Simulation summary

Sc2AlInN4 [Pmm2], neutral N vacancy (site 2 of 4), under -1.6% of biaxial strain in the (001) plane (on the ordered crystal's own axes), 32-atom cell, from the pure elements by PET-OMat-S (machine-learned potential) → E_form 2.1 eV
Sb4SeTe5 [P-1], neutral Te vacancy (site 2 of 3), 30-atom simulation cell, with respect to the elemental phases by r2SCAN+D3(BJ) (remark: doubtful: it includes the strain energy of another functional's geometry) → E_form 1.4 eV
Al3As2Sb [P3m1], neutral Al vacancy (site 3 of 6), 48-atom simulation cell, with respect to the elemental phases by MACE-MPA-0 (machine-learned potential) → E_form 2.4 eV
Ti3MoSi8 [C222], neutral Ti vacancy (site 2 of 2), 36-atom cell, from the pure elements by PBE (remark: doubtful: it includes the strain energy of another functional's geometry) → E_form 3.6 eV
WMoO6 [P4/nmm], neutral W-on-Mo antisite, 32-atom cell, from the pure elements by PBEsol (remark: doubtful) → E_form -1.0 eV
GaAlN2 [P3m1], neutral Ga vacancy (site 3 of 3), 48-atom simulation cell, with respect to the elemental phases by PBE (remark: doubtful) → E_form 6.8 eV
FeAl2B6 [C2/m], neutral B-on-Al antisite, 27-atom simulation cell, with respect to the elemental phases by MACE-MPA-0 (machine-learned potential) → E_form 1.8 eV
MgPd5P [P4/mmm], neutral Mg-on-P antisite, 28-atom simulation cell, with respect to the elemental phases by r2SCAN → E_form 2.3 eV
Mg2InAl3O8 [Cm], neutral O vacancy (site 6 of 8), 56-atom simulation cell, with respect to the elemental phases by PBE → E_form 4.9 eV
NbW2MoS8 [P3m1], neutral S vacancy (site 8 of 8), 36-atom simulation cell, with respect to the elemental phases by PBE+D3(BJ) → E_form 3.4 eV
V2TaMoC4 [C2/m], neutral C vacancy (next to 1 Mo, 2 Ta and 3 V), 32-atom cell, from the pure elements by PET-OMAD-S (machine-learned potential) → E_form -0.6 eV
CdHgBe3Se5 [Imm2], neutral Se vacancy (site 5 of 5), 50-atom simulation cell, with respect to the elemental phases by MACE-MPA-0 (machine-learned potential) → E_form 1.5 eV
InGaAlP3 [Cm], neutral P vacancy (next to 1 Al, 1 Ga and 2 In), 36-atom simulation cell, with respect to the elemental phases by PET-OMat-S+D3(BJ) (machine-learned potential) → E_form 2.5 eV
Ge3Si [R-3m], neutral Si vacancy, in the germanium-rich limit, using a cell of 32 atoms by SevenNet-l3i5 (machine-learned potential) → E_form 1.4 eV
TiSiC2 [P6_3mc], neutral C vacancy (next to 3 Si and 1 Ti), 32-atom simulation cell, with respect to the elemental phases by PBE (remark: doubtful: it includes the strain energy of another functional's geometry) → E_form 2.0 eV
In3P2As [P3m1], neutral P vacancy (site 2 of 2), 24-atom simulation cell, with respect to the elemental phases by PBEsol+D3 (remark: doubtful: it includes the strain energy of another functional's geometry) → E_form 2.3 eV
NaCl-type InTe, neutral Te vacancy, in the indium-rich limit, using a cell of 32 atoms by PBEsol → E_form 0.9 eV
Ti2TaAl5 [P4/mmm], neutral Ta vacancy, 32-atom cell, from the pure elements by PET-MAD-S 1.6 (machine-learned potential) → E_form 1.2 eV
SnGe7 [Pmm2], neutral Ge-on-Sn antisite, in the tin-rich limit, using a cell of 32 atoms by PET-MAD-S 1.6 (machine-learned potential) → E_form -0.1 eV
SnSi7C8 [Pm], neutral interstitial H, 32-atom simulation cell, with respect to the elemental phases by PBE → E_form 2.7 eV
PtCu5 [Cmmm], neutral Pt vacancy, in the platinum-rich limit, using a cell of 36 atoms by PBEsol → E_form 1.8 eV
YAuO2 [P63/mmc], neutral Au vacancy, under -1.5% of biaxial strain in the (0001) plane, 32-atom cell, from the pure elements by SevenNet-0 (machine-learned potential) → E_form 0.0 eV
HfZrTi2S8 [P3m1], neutral Zr-on-Ti antisite (site 2 of 2), 36-atom cell, from the pure elements by MACE-MPA-0+D3(BJ) (machine-learned potential) → E_form -0.8 eV
Mg2SnSiO6 [R3], neutral Mg-on-Sn antisite, 40-atom simulation cell, with respect to the elemental phases by rSCAN (remark: doubtful: it includes the strain energy of another functional's geometry) → E_form 2.3 eV
YSc2InN4 [R-3m], neutral In vacancy, 32-atom cell, from the pure elements by PET-OMat-S (machine-learned potential) → E_form 4.5 eV
HfTaSi2 [R-3m], neutral Si vacancy, 28-atom cell, from the pure elements by PBE (remark: doubtful: it includes the strain energy of another functional's geometry) → E_form 1.5 eV
CdPtF6 [R-3], neutral Cd-on-Pt antisite, 32-atom cell, from the pure elements by r2SCAN → E_form 1.3 eV
Mg4Ag3Au [Im-3m], neutral Mg-on-Au antisite, 64-atom simulation cell, with respect to the elemental phases by PBEsol → E_form 1.1 eV
MoVS4 [P-3m1], neutral vanadium vacancy, 48-atom simulation cell, with respect to the elemental phases by r2SCAN+D3(BJ)-ATM (remark: doubtful: it includes the strain energy of another functional's geometry) → E_form 6.0 eV
Ti4InAlC2 [P-6m2], neutral In interstitial, 32-atom cell, from the pure elements by PET-OMat-S (machine-learned potential) → E_form 2.1 eV
B6As [R-3m], neutral As vacancy, 28-atom cell, As-rich by PET-OMat-S+D3(BJ) (machine-learned potential) → E_form 5.6 eV
Si2CGe [P6_3mc], neutral Si vacancy (3-fold site), 32-atom simulation cell, with respect to the elemental phases by r2SCAN (remark: doubtful: it includes the strain energy of another functional's geometry) → E_form -0.4 eV